We ran r2SCAN on SrCaSn4 (space group F-43m) and found that its absorptive part of the interband relative permittivity at 3 eV is 10 and its absorptive part of the interband relative permittivity at 5 eV is 5.0.